MnFePtCo (P4mm, no. 99), (110) surface, 8.2 Å thick film by LDA -> density of states within about 0.2 eV of the Fermi level 0.835 states/eV per atom, spin polarisation near the Fermi level -36.36 %, largest spin moment on one atom 3.768 μB
ordered Sb2Se1.5Te1.5 (Cm, no. 8) by rSCAN -> density of states within about 0.4 eV of the Fermi level 0.241 states/eV per atom
SrMg2Bi2 (P-3m1, no. 164), (11-20) surface, 4.8 Å thick film by PBE -> mean distance to the nearest neighbour 2.998 Å, distance between the film's outermost nuclei 2.875 Å, shortest distance between two atoms 2.903 Å
Na2LiGaAs2 (Cmce, no. 64), (110) surface, 9.2 Å thick film by MACE-MPA-0+D3(BJ) (machine-learned potential) -> surface energy 0.79 J/m2